DD-RSH-CAM run on AgI3O8 [Pnc2], Ag(i) defect finished: transition level above valence band (+1/-1) = 3.37 eV, transition level below conduction band (+1/-1) = 1.89 eV
r²SCAN+rVV10 run on (001)-oriented AlCuGa4Te8 surface [P-42m], outermost layer a half layer of Cu, subsurface 2 Te, from the bulk band edges finished: ionization energy = 5.00 eV
r²SCAN with HSE06 band edges run on hexagonal germanium dioxide, Sb(Ge) defect finished: unpaired electrons (charge +1) = 0.00, unpaired electrons (charge 0) = 1, unpaired electrons (charge -1) = 0.00
r²SCAN+rVV10 run on At2SiY2 [R-3m] finished: exfoliation energy = 15.3 meV/Å², exfoliation energy = 48 meV/atom, layer ionisation energy = 4.54 eV